Computed values

formula; system; method; remark; result
aqueous cleavage of the Si-O bond of Si(OH)-O at a corner of the prism Si6O9, on the edge between its two triangles, whose other corners bear H (a cluster model of SiO2) by HF; 3 further explicit waters, etchant at 1 mol/L, associative path; ωB97M-V/C-PCM//B3LYP-D4; this method missed its lab check; "overall free-energy barrier ΔG‡ (25 °C, largest climb from the reactants or any earlier minimum) 63.9 kJ/mol; log10 of the pseudo-first-order Eyring rate constant per bond in s⁻¹ at 25 °C and 1 mol/L etchant 1.6"
aqueous reaction Si(OH)₃-N(SiH₃)₂ + F⁻ + NH₄⁺ (Si–N cleavage, silicon nitride cluster model); 3 further explicit waters, etchant at 1 mol/L, its parts already together, associative path; PBE0-D3(BJ)/SMD//B3LYP-D4; "this method missed its lab check; ωB97M-V's Si-N barriers are far below those from measured etch rates"; "overall free-energy barrier ΔG‡ (25 °C, largest climb from the reactants or any earlier minimum) 56.5 kJ/mol; per-bond log10 TST rate (rate in s⁻¹) for 1 M preassociated etchant at T = 25 °C 2.9"
the aqueous cleavage of the Si-F bond of Si(OH)3-F by water (helped by NH3); 3 further explicit waters, etchant at 1 mol/L, an alternative to the lowest path found, associative path; DLPNO-CCSD(T)/CBS//B3LYP-D4 plus ωB97M-V/SMD solvation; this method missed its lab check; overall free-energy barrier ΔG‡ (25 °C, largest climb from the reactants or any earlier minimum) 43.7 kJ/mol
SiH₂(OH)–OSiH₃ + HF/H₃O⁺ reaction in water (Si–O cleavage, cluster model of hydrogen silsesquioxane); 3 further explicit waters, etchant at 1 mol/L, its parts already together, associative path; ωB97M-V/SMD//B3LYP-D4; this method missed its lab check; "overall free-energy barrier ΔG‡ (25 °C, largest climb from the reactants or any earlier minimum) 58.4 kJ/mol; per-bond log10 TST rate (rate in s⁻¹) for 1 M preassociated etchant at T = 25 °C 2.6"
aqueous cleavage of the Si-O bond of Si(OH)3-OAl(OH)3⁻ (a cluster model of a silicate of Al) by F⁻; 3 further explicit waters, etchant at 1 mol/L, associative path; PBE0-D3(BJ)/SMD//B3LYP-D4; "this method missed its lab check; continuum solvation is poor at so high a charge; the metal has fewer neighbors than in many solids, so may react far more easily than its film; the metal may hold too few waters; forms with a further bridge, which can be much lower, were left out"; "overall free-energy barrier ΔG‡ (25 °C, largest climb from the reactants or any earlier minimum) 97.7 kJ/mol; log10 of the pseudo-first-order Eyring rate constant per bond in s⁻¹ at 25 °C and 1 mol/L etchant -4.3"
F⁻ attack on the germanium model cluster Ge(GeH₃)₂F-GeH₃ with Ge–Ge bond rupture in aqueous solution; 3 further explicit waters, etchant at 1 mol/L, associative path; LC-ωPBE-D3(BJ)/SMD//B3LYP-D4; "this method missed its lab check; ωB97M-V's barriers for Ge and SiGe are far above those from measured etch rates"; "overall free-energy barrier ΔG‡ (25 °C, largest climb from the reactants or any earlier minimum) 148.0 kJ/mol; log10 of the pseudo-first-order Eyring rate constant per bond in s⁻¹ at 25 °C and 1 mol/L etchant -13.1"
Si-C bond breaking by HF in the water-solvated Si(OSiH₃)₃-CH₃ cluster model of a low-permittivity organosilicate; 3 further explicit waters, etchant at 1 mol/L, an alternative to the lowest path found, associative path; LC-ωPBE-D3(BJ)/SMD//B3LYP-D4; this method missed its lab check; overall free-energy barrier ΔG‡ (25 °C, largest climb from the reactants or any earlier minimum) 181.3 kJ/mol
reaction in water of the HF₂⁻ anion with the silicon nitride model compound Si(NH₂)₃-NHSiH₃ to break the Si–N bond; 3 further explicit waters, etchant at 1 mol/L, associative path; ωB97M-V/SMD//B3LYP-D4; "this method missed its lab check; probably overstates the barrier, as another protonated group would leave first; ωB97M-V's Si-N barriers are far below those from measured etch rates"; "overall free-energy barrier ΔG‡ (25 °C, largest climb from the reactants or any earlier minimum) 65.0 kJ/mol; log10 of the pseudo-first-order Eyring rate constant per bond in s⁻¹ at 25 °C and 1 mol/L etchant 1.4; log10 k_Eyring (second order, per bond, k in L mol⁻¹ s⁻¹, dilute limit, 25 °C) 5.7"
aqueous-phase Ge–H bond breaking by F⁻ attack on a Ge(GeH₃)₂(OH)–H cluster representing germanium; 3 further explicit waters, etchant at 1 mol/L, an alternative to the lowest path found, associative path; r2SCAN-D4/SMD//B3LYP-D4; "this method missed its lab check; rough, as a constrained structure stands in for a saddle; ωB97M-V's barriers for Ge and SiGe are far above those from measured etch rates"; overall free-energy barrier ΔG‡ (25 °C, largest climb from the reactants or any earlier minimum) 127.0 kJ/mol
the aqueous cleavage of the Y-O bond of Y(OH)F(H2O)-OY(OH)2(H2O) (a cluster model of Y2O3) by water; 3 further explicit waters, in pure water, hydrolysis; ωB97M-V/SMD//B3LYP-D4; "this method missed its lab check; the metal has fewer neighbors than in many solids, so may react far more easily than its film; the metal may hold too few waters; ωB97M-V's barriers on metals are below measured ones; forms with a further bridge, which can be much lower, were left out"; "overall free-energy barrier ΔG‡ (25 °C, largest climb from the reactants or any earlier minimum) 48.0 kJ/mol; lg(k/s⁻¹) per bond from Eyring theory in pure H2O at 25 °C 4.4"
the aqueous cleavage of the Si-O bond of Si(OH)3-OSi(OH)3 (a cluster model of SiO2) by H3PO4; 3 further explicit waters, etchant at 1 mol/L, a second alternative to the lowest path found, associative path; ωB97M-V/C-PCM//B3LYP-D4; this method missed its lab check; overall free-energy barrier ΔG‡ (25 °C, largest climb from the reactants or any earlier minimum) 73.0 kJ/mol
the aqueous cleavage of the Ge-Ge bond of GeH(GeH3)F-GeH3 (a cluster model of germanium) by F⁻; 3 further explicit waters, etchant at 1 mol/L, associative path; ωB97M-V/C-PCM//B3LYP-D4; "this method missed its lab check; ωB97M-V's barriers for Ge and SiGe are far above those from measured etch rates"; "overall free-energy barrier ΔG‡ (25 °C, largest climb from the reactants or any earlier minimum) 110.4 kJ/mol; log10 of the pseudo-first-order Eyring rate constant per bond in s⁻¹ at 25 °C and 1 mol/L etchant -6.6"